DFT results

r2SCAN meta-GGA run on Y5AgAl4 in P4/mmm finished: unscreened Drude plasma frequency ħω_p = 2.90 eV, minimum unscreened plasma energy over polarizations = 1.99 eV, energy of the lowest plasmon mode = 13.00 eV, plasmonic figure of merit −ε′/ε″ at 633 nm = 0.05, solar energy absorption of an opaque layer = 42 %, VLT (10 nm film) = 19 %
r2SCAN meta-GGA run on CaHfZn in P4/nmm finished: unscreened Drude plasma frequency ħω_p = 3.63 eV, minimum unscreened plasma energy over polarizations = 1.65 eV, energy of the lowest plasmon mode = 12.82 eV, plasmonic figure of merit −ε′/ε″ at 633 nm = 0.42, solar energy absorption of an opaque layer = 44 %, VLT (10 nm film) = 35 %
r2SCAN meta-GGA run on Sc4Pt2Cu3 in P-3m1 finished: unscreened Drude plasma frequency ħω_p = 3.62 eV, minimum unscreened plasma energy over polarizations = 3.04 eV, energy of the lowest plasmon mode = 12.82 eV, plasmonic figure of merit −ε′/ε″ at 633 nm = 0.60, solar energy absorption of an opaque layer = 38 %, VLT (10 nm film) = 40 %
r2SCAN meta-GGA run on V5Mn4Fe in P4/mmm finished: unscreened Drude plasma frequency ħω_p = 4.32 eV, energy of the lowest plasmon mode = 16.03 eV, solar energy absorption of an opaque layer = 45 %, VLT (10 nm film) = 24 %, hyperbolic window width = 0.00 eV, average interband contribution to Im(ε) in the 800–2500 nm range = 28
r2SCAN meta-GGA run on LaRuSn in C2/m finished: unscreened Drude plasma frequency ħω_p = 2.42 eV, minimum unscreened plasma energy over polarizations = 2.06 eV, energy of the lowest plasmon mode = 14.49 eV, solar energy absorption of an opaque layer = 49 %, VLT (10 nm film) = 24 %, hyperbolic window width = 0.00 eV
r2SCAN meta-GGA run on Y2Zn7Ga in P-4m2 finished: unscreened Drude plasma frequency ħω_p = 5.86 eV, minimum unscreened plasma energy over polarizations = 5.40 eV, energy of the lowest plasmon mode = 13.25 eV, plasmonic figure of merit −ε′/ε″ at 633 nm = 0.23, solar energy absorption of an opaque layer = 35 %, VLT (10 nm film) = 32 %
r2SCAN meta-GGA run on ScRuPtZn in Pmmm finished: unscreened Drude plasma frequency ħω_p = 4.84 eV, minimum unscreened plasma energy over polarizations = 4.05 eV, energy of the lowest plasmon mode = 12.67 eV, solar energy absorption of an opaque layer = 44 %, VLT (10 nm film) = 18 %, hyperbolic window width = 0.00 eV
r2SCAN meta-GGA run on Ir2InB in Imm2 finished: unscreened Drude plasma frequency ħω_p = 4.68 eV, minimum unscreened plasma energy over polarizations = 3.60 eV, energy of the lowest plasmon mode = 21.28 eV, solar energy absorption of an opaque layer = 46 %, VLT (10 nm film) = 23 %, hyperbolic window width = 0.05 eV